Calculated properties

formula & space group & system & functional & V/N [Å³ per atom] \\
\hline
PtCu$_2$Ru$_3$Zr$_3$Sc$_3$ & Imm2, #44 & - & r2SCAN & 17.1 \\
Ba3NiO4 & R-3c & +2.4% uniaxial strain along [11-20] & PBEsol & 18.0 \\